Compound & Case & Method & Remark & Result \\
\hline
a bilayer of α-In2Se3-type Ga2S3 (fourfold side up) on α-In2Se3-type Ga2S3 (fourfold side down) in AbBcA AcBbA stacking & sites lettered from the bottom, anions in capitals & optB86b-vdW & not checked against measurements; sensitive to the choice of valence shells & energy measured from that of the AbBcA BaCcB stacking sequence 74.24 meV per unit cell; van der Waals gap (distance between facing atomic planes) 3.726 Å \\
a-Si3N4 surface bearing 4.3 NH2 groups and 4.3 NH groups per nm² & tricarbonyl(trimethylenemethane)ruthenium adsorbed on a full inhibitor layer of butyltrihydroxysilane (bound by Si(nBu)(OH)3 + NH2* → SiC4H11O3* + NH3; 3.4 per nm²), less one molecule per cell,, in-plane cell area 1.16 nm² & transition-state theory on ωB97M-V//r2SCAN+rVV10 & not checked against measurements; one patch of a glass that a learned potential made; the reference layer relaxed to a lower form; the slab has a lower form; with estimated vibrations & Arrhenius parameter Ea of molecular desorption at 250 °C 0.68 eV; common logarithm of k_des in s⁻¹ for the molecularly adsorbed species leaving intact at 150 °C 9.4; common logarithm of k_des in s⁻¹ for the molecularly adsorbed species leaving intact at 250 °C 11.0; common logarithm of k_des in s⁻¹ for the molecularly adsorbed species leaving intact at 350 °C 12.0 \\